Computed values

Calculations on a (31-3)-oriented surface of eta2-CuAl with RPBE yield a γ_surf of 1.10 J/m2.
With r²SCAN, we obtain for Sr4CaSi3 (space group I4/mcm) a D_calc of 3.14 g cm⁻³, a signed distance to the hull of all other phases (positive above) of 10 meV atom⁻¹, an E_coh of 3.42 eV/atom and a total density of states (TDOS) at EF of 0.15 per eV per atom.
Calculations on LiAs3O8 (space group C2/c) with r2SCAN+rVV10 yield a ΔEf of -1.44 eV/atom.
Calculations on PbCu16Zn8Ge7S32 (space group P-4) with r2SCANh yield a calculated bandgap energy of 1.04 eV.